Calculated properties

[HSE06] wurtzite AlN in P63mc, W substitutional on Al, charge +2, spin 1/2, about Cs symmetry, nucleus: Al with 4 N at 1.87 to 1.96 Å, 3.23 Å from the atom with the most spin: quadrupole coupling constant C_Q(²⁷Al) = 6.26 MHz, η_Q = 0.19, N↑ − N↓ in the atom's Voronoi cell = 0.012 electrons, s-projected spin magnetization within the atom's PAW sphere = 0.003 electrons, PAW-sphere p spin population of the atom = 0.006 electrons, d-orbital spin population in the atom's PAW sphere = 0.002 electrons